First-principles data

[DD-PBE0 on HSE06 geometries] zinc-blende GaAs, interstitial H atom, charge 0, spin 1/2, about C3v symmetry, nucleus: As with 1 H at 1.71 Å and 3 Ga at 2.42 Å, with the most spin (remark: this charge is never the stable one; the isotropic part lacks core polarization): isotropic ⁷⁵As hyperfine coupling a = 173 MHz, axial ⁷⁵As hyperfine coupling b (A∥ = a + 2b) = 117 MHz